{"formula": "Ti₂Pd₃Cu₄", "sg": "C2/m, #12", "xc": "DFT (r2SCAN)", "stiffness coefficient c11 [GPa]": 258, "stiffness coefficient c12 [GPa]": 141, "stiffness coefficient c13 [GPa]": 111, "stiffness coefficient c22 [GPa]": 226, "stiffness coefficient c23 [GPa]": 160, "stiffness coefficient c33 [GPa]": 247}
{"formula": "Mg₂CdO₃", "sg": "Cc, #9", "xc": "DFT (r2SCAN)", "me* (DOS) [m_0]": 0.32, "effective conduction band density of states (300 K) [cm⁻³]": 4.5e+18, "E_CB2 − E_CB1 [eV]": 3.98, "mh [m_0]": 4.9, "DOS effective mass m*_DOS (holes) [m_0]": 7.5, "valence-band effective DOS at 300 K [cm⁻³]": 5.2e+20}
{"formula": "FeRuAlSi", "sg": "F-43m", "xc": "DFT (r2SCAN)", "reflectance at 450 nm [%]": 37, "reflectance at 550 nm [%]": 46, "reflectance at 633 nm [%]": 44, "reflectance at 650 nm [%]": 43}
{"formula": "ZrGaAl₆", "sg": "Cmmm, #65", "xc": "DFT (r2SCAN)", "ρλ figure of merit along the worst transport axis [×10⁻¹⁶ Ω m²]": 16.3}